{"formula": "amorphous form of In₂O₃", "case": "In atom (bonded to 5 O at 2.07 to 2.20 Å), quenched sample no. 7, free of defects", "xc": "r²SCAN", "remark": "such values missed their lab check, which had only other elements; a learned potential made the glass", "¹¹⁵In quadrupolar coupling constant C_Q [MHz]": 78, "EFG asymmetry parameter η": 0.54}
{"formula": "amorphous In-Ga-Zn-O (In:Ga:Zn = 2:1:3)", "case": "In atom (neighbours O at 2.07, 2.07, 2.12, 2.13 and 2.19 Å; nearest metal Zn at 2.92 Å; 2.51 Å from the defect) at interstitial H (charge +1; as a hydroxyl; nearest metals Ga at 2.5 Å, In at 2.5 Å, Ga at 2.8 Å, Zn at 2.9 Å and In at 2.9 Å)", "xc": "r²SCAN", "remark": "such values missed their lab check, which had only other elements; a learned potential made the glass", "¹¹⁵In quadrupolar coupling constant C_Q [MHz]": 269, "EFG asymmetry parameter η": 0.19}
{"formula": "non-crystalline In-Ga oxide of metal composition In:Ga = 1:1", "case": "In atom (bonded to 6 O; 3.31 Å from the defect) at an O vacancy holding one H (charge +1; as H on metal; the missing O was bonded to 2 In and 1 Ga; nearest metals Ga at 1.7 Å, In at 2.2 Å, In at 2.3 Å, In at 3.6 Å and In at 3.7 Å)", "xc": "r²SCAN", "remark": "such values missed their lab check, which had only other elements; a learned potential made the glass", "¹¹⁵In quadrupolar coupling constant C_Q [MHz]": 201, "EFG asymmetry parameter η": 0.51}
{"formula": "amorphous In-Ga-Zn-O (In:Ga:Zn = 2:1:2)", "case": "In atom (with a share of the trapped electrons; neighbours O at 2.12, 2.22 and 2.29 Å; nearest metal Ga at 2.73 Å; 1.62 Å from the defect) at an O vacancy holding one H (charge -1; as H on metal; the missing O was bonded to 2 In and 1 Ga; nearest metals Ga at 1.6 Å, In at 1.6 Å, In at 2.8 Å, Ga at 3.2 Å and Zn at 3.5 Å)", "xc": "HSE06 on r2SCAN geometries", "remark": "such values missed their lab check, which had only other elements; a learned potential made the glass; it may ionize in a larger cell; metals trap two of the electrons, and in HSE06 such forms are almost never as stable as charge +1", "¹¹⁵In quadrupolar coupling constant C_Q [MHz]": -415, "EFG asymmetry parameter η": 0.24}
{"formula": "amorphous In-Ga-Zn-O (In:Ga:Zn = 3:1:1)", "case": "In atom (bonded to 4 O; to 5 O without the defect; 2.43 Å from the defect) at an O vacancy (charge 0; the missing O was bonded to 4 In; nearest metals In at 1.8 Å, In at 2.1 Å, In at 2.4 Å, In at 2.6 Å and In at 3.8 Å)", "xc": "HSE06 on r2SCAN geometries", "remark": "such values missed their lab check, which had only other elements; a learned potential made the glass", "¹¹⁵In quadrupolar coupling constant C_Q [MHz]": -341}
{"formula": "low-density amorphous InGaZnO₄ (5.53 g/cm³)", "case": "In atom (bonded to 6 O; 3.89 Å from the defect) at an O vacancy with one H 2.7 Å away (charge -1; as H on metal; the missing O was bonded to 2 In and 1 Zn; the metals nearest to the vacant site are Zn at 1.7 Å, In at 1.7 Å, In at 2.3 Å, Zn at 3.2 Å and In at 3.3 Å)", "xc": "r²SCAN", "remark": "such values missed their lab check, which had only other elements; a learned potential made the glass; metals trap two of the electrons, and in HSE06 such forms are almost never as stable as charge +1; the sign means little, as η is near 1", "¹¹⁵In quadrupolar coupling constant C_Q [MHz]": 322, "EFG asymmetry parameter η": 0.97}
{"formula": "amorphous In-Ga-Zn-O (In:Ga:Zn = 2:3:1)", "case": "In atom (with a share of the trapped electrons; neighbours O at 2.11, 2.18 and 2.21 Å; nearest metal Ga at 2.63 Å; 3.56 Å from the defect) at interstitial H (charge -1; as a hydroxyl; nearest metals Zn at 2.3 Å, Zn at 2.4 Å, Ga at 2.5 Å, Ga at 2.6 Å and Zn at 2.7 Å)", "xc": "HSE06 on r2SCAN geometries", "remark": "such values missed their lab check, which had only other elements; a learned potential made the glass; metals trap two of the electrons, and in HSE06 such forms are almost never as stable as charge +1", "¹¹⁵In quadrupolar coupling constant C_Q [MHz]": -355, "EFG asymmetry parameter η": 0.45}
{"formula": "non-crystalline In-Zn oxide of metal composition In:Zn = 5:1", "case": "In atom (bonded to 5 O; 3.89 Å from the defect) at an O vacancy (charge +2; the missing O was bonded to 3 In; nearest metals In at 2.3 Å, In at 2.5 Å, In at 3.2 Å, In at 3.6 Å and In at 3.7 Å)", "xc": "HSE06 on r2SCAN geometries", "remark": "such values missed their lab check, which had only other elements; a learned potential made the glass; includes a lasting rearrangement of the glass", "¹¹⁵In quadrupolar coupling constant C_Q [MHz]": 208}
{"formula": "non-crystalline In-Ga oxide of metal composition In:Ga = 1:2", "case": "In atom (bonded to 6 O; 3.96 Å from the defect) at interstitial H (charge -1; as H on metal; nearest metals Ga at 1.7 Å, In at 1.9 Å, Ga at 3.0 Å, Ga at 3.3 Å and In at 3.3 Å)", "xc": "HSE06 on r2SCAN geometries", "remark": "such values missed their lab check, which had only other elements; a learned potential made the glass; usually not the lowest form at this charge", "¹¹⁵In quadrupolar coupling constant C_Q [MHz]": -196}
{"formula": "amorphous In-Ga-Zn oxide (In:Ga:Zn = 10:1:1)", "case": "In atom (bonded to 6 O; 3.75 Å from the defect) at interstitial H (charge +1; as a hydroxyl; nearest metals In at 2.8 Å, Zn at 2.8 Å, In at 2.9 Å, Ga at 3.4 Å and In at 3.7 Å)", "xc": "r²SCAN", "remark": "such values missed their lab check, which had only other elements; a learned potential made the glass; includes a lasting rearrangement of the glass", "¹¹⁵In quadrupolar coupling constant C_Q [MHz]": -191, "EFG asymmetry parameter η": 0.62}
{"formula": "amorphous In-Ga-Zn-O (In:Ga:Zn = 1:1:2)", "case": "In atom (bonded to 6 O; 2.88 Å from the defect) at interstitial H (charge +1; as a hydroxyl; nearest metals Ga at 2.4 Å, Zn at 2.5 Å, Ga at 2.7 Å, Zn at 2.8 Å and In at 2.9 Å)", "xc": "r²SCAN", "remark": "such values missed their lab check, which had only other elements; a learned potential made the glass; the sign means little, as η is near 1", "¹¹⁵In quadrupolar coupling constant C_Q [MHz]": -216, "EFG asymmetry parameter η": 0.97}
{"formula": "amorphous In-Ga-Zn-O (In:Ga:Zn = 3:2:1)", "case": "In atom (bonded to 6 O; 3.62 Å from the defect) (the lower in coupling of 2 such) at an O vacancy (charge 0; the missing O was bonded to 2 In and 1 Ga; nearest metals In at 1.7 Å, In at 1.9 Å, Ga at 2.6 Å, Ga at 3.1 Å and Ga at 3.4 Å)", "xc": "r²SCAN", "remark": "such values missed their lab check, which had only other elements; a learned potential made the glass", "¹¹⁵In quadrupolar coupling constant C_Q [MHz]": -324, "EFG asymmetry parameter η": 0.54}
{"formula": "non-crystalline In-Ga oxide of metal composition In:Ga = 3:1", "case": "In atom (bonded to 5 O at 2.07 to 2.21 Å), quenched sample no. 5, free of defects", "xc": "HSE06 on r2SCAN geometries", "remark": "such values missed their lab check, which had only other elements; a learned potential made the glass; the sign means little, as η is near 1", "¹¹⁵In quadrupolar coupling constant C_Q [MHz]": -249}
{"formula": "non-crystalline In-Ga oxide of metal composition In:Ga = 2:1", "case": "In atom (bonded to 6 O; 2.55 Å from the defect) at interstitial H (charge +1; as a hydroxyl; nearest metals In at 2.3 Å, In at 2.5 Å, In at 2.8 Å, In at 2.8 Å and In at 2.8 Å)", "xc": "r²SCAN", "remark": "such values missed their lab check, which had only other elements; a learned potential made the glass", "¹¹⁵In quadrupolar coupling constant C_Q [MHz]": 231, "EFG asymmetry parameter η": 0.31}
{"formula": "non-crystalline In-Zn oxide of metal composition In:Zn = 1:1", "case": "In atom (bonded to 6 O at 2.09 to 2.51 Å), quenched sample no. 5, free of defects", "xc": "r²SCAN", "remark": "such values missed their lab check, which had only other elements; a learned potential made the glass", "¹¹⁵In quadrupolar coupling constant C_Q [MHz]": 244, "EFG asymmetry parameter η": 0.08}
{"formula": "non-crystalline In-Zn oxide of metal composition In:Zn = 2:1", "case": "In atom (bonded to 5 O at 2.04 to 2.19 Å), quenched sample no. 3, free of defects", "xc": "HSE06 on r2SCAN geometries", "remark": "such values missed their lab check, which had only other elements; a learned potential made the glass", "¹¹⁵In quadrupolar coupling constant C_Q [MHz]": 342}
{"formula": "amorphous In-Ga-Zn-O (In:Ga:Zn = 2:1:1)", "case": "In atom (bonded to 5 O; 2.61 Å from the defect) at an O vacancy with one H 2.6 Å away (charge -1; as H on metal; the missing O was bonded to 3 In; the metals nearest to the vacant site are In at 1.7 Å, In at 1.8 Å, In at 2.3 Å, In at 3.1 Å and Ga at 3.4 Å)", "xc": "LAK on r2SCAN geometries", "remark": "such values missed their lab check, which had only other elements; a learned potential made the glass; it may ionize in a larger cell; metals trap two of the electrons, and in HSE06 such forms are almost never as stable as charge +1", "¹¹⁵In quadrupolar coupling constant C_Q [MHz]": -242}
{"formula": "amorphous In-Ga-Zn-O (In:Ga:Zn = 3:1:2)", "case": "In atom (bonded to 6 O; 3.20 Å from the defect) at interstitial H (charge +1; as a hydroxyl; nearest metals Zn at 2.4 Å, Zn at 2.5 Å, Zn at 2.7 Å, Zn at 2.8 Å and Ga at 3.1 Å)", "xc": "HSE06 on r2SCAN geometries", "remark": "such values missed their lab check, which had only other elements; a learned potential made the glass", "¹¹⁵In quadrupolar coupling constant C_Q [MHz]": -71}
{"formula": "non-crystalline In-Zn oxide of metal composition In:Zn = 1:5", "case": "In atom (bonded to 4 O; to 5 O without the defect; 2.52 Å from the defect) at an O vacancy holding two H (charge +2; as one H on metal and a hydroxyl; the missing O was bonded to 2 In and 2 Zn; nearest metals Zn at 1.9 Å, Zn at 1.9 Å, In at 2.6 Å, In at 2.9 Å and Zn at 3.3 Å)", "xc": "LAK on r2SCAN geometries", "remark": "such values missed their lab check, which had only other elements; a learned potential made the glass; the sign means little, as η is near 1", "¹¹⁵In quadrupolar coupling constant C_Q [MHz]": -257}
{"formula": "amorphous In-Ga-Zn-O (In:Ga:Zn = 4:1:1)", "case": "In atom (bonded to 6 O; 3.70 Å from the defect) at an O vacancy holding one H (charge +1; as H on metal; the missing O was bonded to 3 In; nearest metals In at 2.1 Å, In at 2.2 Å, In at 2.9 Å, In at 3.7 Å and In at 3.7 Å)", "xc": "LAK on r2SCAN geometries", "remark": "such values missed their lab check, which had only other elements; a learned potential made the glass", "¹¹⁵In quadrupolar coupling constant C_Q [MHz]": -90}
{"formula": "amorphous In-Zn oxide (In:Zn = 1:2)", "case": "In atom (with a share of the trapped electrons; neighbours O at 2.15, 2.16, 2.21, 2.34 and 2.35 Å; nearest metal In at 2.86 Å; 2.86 Å from the defect) at interstitial H (charge -1; as a hydroxyl; nearest metals Zn at 2.2 Å, Zn at 2.2 Å, Zn at 2.6 Å, In at 2.7 Å and In at 2.9 Å)", "xc": "r²SCAN", "remark": "such values missed their lab check, which had only other elements; a learned potential made the glass; it may ionize in a larger cell; metals trap two of the electrons, and in HSE06 such forms are almost never as stable as charge +1", "¹¹⁵In quadrupolar coupling constant C_Q [MHz]": 109, "EFG asymmetry parameter η": 0.55}
{"formula": "amorphous In-Ga-Zn-O (In:Ga:Zn = 5:1:3)", "case": "In atom (bonded to 5 O; 2.18 Å from the defect) at an O vacancy holding one H (charge -1; as H on metal; the missing O was bonded to 4 In; nearest metals In at 1.7 Å, In at 1.8 Å, In at 2.2 Å, In at 2.4 Å and Zn at 3.2 Å)", "xc": "LAK on r2SCAN geometries", "remark": "such values missed their lab check, which had only other elements; a learned potential made the glass; it may ionize in a larger cell; metals trap two of the electrons, and in HSE06 such forms are almost never as stable as charge +1", "¹¹⁵In quadrupolar coupling constant C_Q [MHz]": 193}